First-principles data

| formula | space group | method | result | measured |
|---|---|---|---|---|
| GdRu3B2 | P6/mmm | DFT (PBE) | density 10.02 g/cm³; energy above competing phases -5 meV/atom; cohesive energy 6.52 eV/atom; states at Fermi level 0.62 per eV per atom | - |
| AuPSe | R-3 | DFT (r2SCAN) | density 5.42 g/cm³; energy above competing phases 78 meV/atom; cohesive energy 3.18 eV/atom | - |
| ScZr2Si2 | P4/mbm | DFT (r2SCAN) | density 5.01 g/cm³; energy above competing phases 21 meV/atom; cohesive energy 5.82 eV/atom; states at Fermi level 0.66 per eV per atom | - |
| 3C-carborundum | F-43m | DFT (PBE) | density 3.17 g/cm³; energy above competing phases -203 meV/atom; cohesive energy 6.41 eV/atom | density = 3.2 g/cm³ (3C, 300 K), cohesive energy = 300 kcal/mol (β) |
| ScMn6GaSn5 | P-6m2 | DFT (r2SCAN) | density 7.28 g/cm³; energy above competing phases 8 meV/atom; cohesive energy 3.45 eV/atom; states at Fermi level 0.61 per eV per atom | - |
| CuCrVO5 | C2/c | DFT (r2SCAN) | density 4.49 g/cm³; energy above competing phases 29 meV/atom; cohesive energy 5.32 eV/atom | - |
| Th2Mn3Os | P6_3/mmc | DFT (r2SCAN) | density 11.69 g/cm³; cohesive energy 5.09 eV/atom; states at Fermi level 0.925 per eV per atom | - |
| BeCN2 | I-4m2 | DFT (r2SCAN) | density 2.15 g/cm³; cohesive energy 5.79 eV/atom | - |
| La2MnFeO6 | P21/c | r2SCAN+U | density 6.59 g/cm³ | - |
| Rb3Ba2BiI4 | P63/mmc | DFT (r2SCAN) | density 4.16 g/cm³; energy above competing phases 23 meV/atom; cohesive energy 3.01 eV/atom | - |
| Ag2BaSe2 | P-3m1 | DFT (PBE) | density 6.26 g/cm³; energy above competing phases -5 meV/atom; cohesive energy 3.33 eV/atom | - |
| SrLuGaO4 | Pnma | DFT (r2SCAN) | density 6.13 g/cm³; energy above competing phases 19 meV/atom; cohesive energy 5.94 eV/atom | - |
| FeGaTeO6 | Cmmm | r2SCAN+U | density 6.08 g/cm³; energy above competing phases 6 meV/atom | - |
| NiMn2PtO6 | Cmmm | r2SCAN+U | density 7.42 g/cm³; energy above competing phases 72 meV/atom; states at Fermi level 0.19 per eV per atom | - |
| Hf3Ni2Ru3B2 | Pbam | DFT (r2SCAN) | density 12.19 g/cm³; cohesive energy 6.64 eV/atom; states at Fermi level 0.32 per eV per atom | - |
| KMnCl3 (potassium manganese trichloride) | Pnma | r2SCAN+U | density 2.67 g/cm³; energy above competing phases -12 meV/atom | KMnCl3 (tetragonal perovskite): density = 2.67 g/cm³ (flotation in toluene) |